Simulation summary

| compound | symmetry | system | functional | volume [Å³/atom] |
|---|---|---|---|---|
| TaMo3S8 | P-6m2 | ε_[0001] = +4.5%, uniaxial | PBE+D3(BJ) | 18.4 |
| SnGeSi2N4 | I-4 | - | DFT-PBE | 12.9 |